First-principles data

We ran HSE06 on r2SCAN geometries on an H atom (neighbours Ga at 1.60 Å (which has 3 O), Zn at 1.82 Å (4 O); nearest O at 2.50 and 2.62 Å) at interstitial H (charge -1; as H on metal; nearest metals Ga at 1.6 Å, Zn at 1.8 Å, Zn at 2.9 Å, Ga at 3.1 Å and Zn at 3.5 Å) in amorphous InGaZnO4 (remark: such values missed their lab check, which had only other elements; a learned potential made the glass; usually not the lowest form at this charge; includes a lasting rearrangement of the glass) and found that its electric quadrupole coupling constant C_Q of the ²H nucleus is 0.060 MHz and its EFG asymmetry parameter η is 0.52.